Calculated properties

formula & symmetry & method & result \\
\hline
HfZr₃Ag₂ & P4mm & r²SCAN & volume 21 Å³/atom \\
Ge₃(BF₄)F₅ & P2₁/c & r²SCAN+rVV10 & mean Bader basin volume (Ge) 16.9 Å³; mean Bader basin volume (B) 1.0 Å³; mean Bader basin volume (F) 14.3 Å³ \\